DFT results

ZnO (zinc oxide), defect pair of In on the Zn site and N on the O site, charge +1, spin 1/2, about C1 symmetry, nucleus: Zn with 3 O at 1.96 to 1.99 Å and 1 N at 1.98 Å, 1.98 Å from the atom with the most spin | DD-PBE0 on HSE06 geometries (remark: the isotropic part lacks core polarization) | isotropic hyperfine coupling constant of ⁶⁷Zn -16.5 MHz | ⁶⁷Zn anisotropic hyperfine constant b (A∥ = a + 2b) -2.76 MHz